Crystal & Space group & Case & Method & Semilocal ionisation energy [eV] & Semilocal electron affinity [eV] \\
\hline
RbGdW₂O₈ & C2/c & (010) facet, atoms: as cut & r2SCAN+U+rVV10 & 3.36 & -0.77 \\
Cd₂ZnO₃ & Imm2 & (100) facet, atoms: as cut & r2SCAN+rVV10 & 5.37 & 5.19 \\
Cu3VTe3Se & R3m & (11-20) surface, against: InP & r2SCAN+rVV10 & 4.37 & 3.74 \\
ZnIn₂GeN₄ & Pmn2₁ & (110) facet & r2SCAN+rVV10 & 5.52 & 4.60 \\